Computed values

transition-state theory on ωB97M-V//r2SCAN+rVV10 predicts that the reaction Hf(NMe2)4 → HfC8H24N4(H)* (in which the surface's O-H bond parts, with what it took from the surface in brackets; Hf(NMe2)4 = tetrakis(dimethylamido)hafnium) at a full inhibitor layer of p-toluidine (bound by toluidine + OH* → C7H8N* + H2O; 4.2 per nm²) on amorphous HfO2 with 6.7 OH per 100 Å² of surface (supercell area 1.19 nm², p_gas = 10 Pa) (remark: not checked against measurements; a higher saddle may lie on the way; one patch of a glass that a learned potential made; with estimated vibrations) has a Arrhenius activation energy of the reaction from the adsorbed state (250 °C) of 3.21 eV, a log10 of the rate constant of the reaction from the adsorbed state in s⁻¹ (250 °C) of -21.1 and a log10 of the forward rate per site in s⁻¹, ignoring the reverse reaction (250 °C) of -29.7. transition-state theory on optB88-vdW//r2SCAN+rVV10 predicts that the reaction Al(iBu)3 → Al(iBu)2* + iBu* (Al(iBu)3 = triisobutylaluminium) at a full inhibitor layer of (dimethylamino)trimethylsilane (bound by SiMe3(NMe2) → SiC5H14N* + ½ H2; 1.9 per nm²), less one molecule per cell, on bare Ru(0001) (1.57 nm² cell, gas at 10 Pa) (remark: not checked against measurements; from a constrained structure, not a true saddle; with estimated vibrations) has a log10 of the reverse rate constant in s⁻¹ (250 °C) of 10.9 and a log10 of the reaction probability per collision (250 °C) of 0.0. transition-state theory on rev-vdW-DF2//r2SCAN+rVV10 predicts that the reaction Mo(CO)6 → Mo(CO)5* + CO* at a full inhibitor layer of 1-octanethiol (bound by OctSH → C8H17S* + ½ H2; 5.6 per nm²) on pristine (100) surface of TiN (supercell area 1.78 nm², p_gas = 10 Pa) (remark: not checked against measurements; from a constrained structure, not a true saddle; other bonds change too; with estimated vibrations) has a Arrhenius activation energy of the reaction from the adsorbed state (250 °C) of 8.91 eV, a log10 of the rate constant of the reaction from the adsorbed state in s⁻¹ (250 °C) of -75.3 and a log10 of the reaction probability per collision (250 °C) of -90.3. transition-state theory on optB88-vdW//r2SCAN+rVV10 gives the reaction Si-H* + Mo(PhEt)2 → Si-Mo(PhEt)(PhEt·H)* (Mo(PhEt)2 = bis(ethylbenzene)molybdenum) on α-cristobalite SiO2(101) surface with 4.9 Si-H groups per nm² (supercell area 1.63 nm², p_gas = 10 Pa) (remark: r2SCAN+rVV10 missed its lab check on sticking probabilities; a lower path may exist; the saddle may be that of another motion; with estimated vibrations) a Arrhenius activation energy of the reaction from the adsorbed state (250 °C) of 1.68 eV, a log10 of the rate constant of the reaction from the adsorbed state in s⁻¹ (250 °C) of -2.3 and a log10 of the forward rate per site in s⁻¹, ignoring the reverse reaction (250 °C) of -9.4. optB88-vdW//r2SCAN+rVV10 gives the reaction Ru(C6H6)(chd) → C12H13Ru* + H* (by C-H scission; Ru(C6H6)(chd) = (benzene)(1,3-cyclohexadiene)ruthenium) on clean (111) facet of Cu (in-plane cell area 0.88 nm²) (remark: not checked against measurements) a reaction energy (from the separated reactants to the adsorbed products, with the surface annealed) of -0.52 eV. optB88-vdW//r2SCAN+rVV10 predicts that HfCl4 adsorbed on a full inhibitor layer of benzenethiol (bound by PhSH → C6H5S* + ½ H2; 2.0 per nm²), less one molecule per cell, on bare W(110) (1.48 nm² cell) (remark: not checked against measurements) has a molecular adsorption energy (negative if bound) of -2.84 eV.